Calculations on a Cd3Ga3SbSi2O14(11-21) slab [P321] with GGA-PBEsol (remark: may be polar) yield a surface formation energy of 1.0 J/m^2.
With r2SCAN+rVV10, we obtain for the (110) surface of Cs2HfTe3 [Cmcm] (remark: perhaps lowered by a distortion) a surface formation energy of 0.3 J/m^2.